## Mg<sub>6</sub>SiSn<sub>2</sub> (Immm)
DFT (PBE) results
volume: 24.6 Å³ per atom

## intermetallic Mn<sub>3</sub>Sn(0001) surface (P6<sub>3</sub>/mmc), 4.3 Å thick film
CHGNet 0.3.0 (machine-learned potential) results
surface energy: 1.20 J/m²

## Sn<sub>2</sub>H (tin hydride), two-dimensional (2D) nanosheet, F-terminated in place of the outermost H
HSEsol results
remark: doubtful: the step to a band edge, which was taken from another method's bands, may not hold here
theoretical band gap: 0.00 eV

## SrSnP (strontium tin phosphide), (001) slab, approximately 9 Å thick, indexed in the ordered unit cell, with Si on the outermost Sn sites
WC results
theoretical band gap: 0.00 eV